DFT results

Crystal	Space group	Theory	Result
monoclinic K2Pd(CO3)2	C2/m	r²SCAN	mean Bader charge (K) 0.88 e; mean Bader charge (Pd) 0.94 e; mean Bader charge (C) 2.33 e; mean Bader charge (O) -1.23 e
tetragonal RhZnGe	P4/nmm	r²SCAN	mean Bader charge (Rh) -0.60 e; mean Bader charge (Zn) 0.22 e; mean Bader charge (Ge) 0.38 e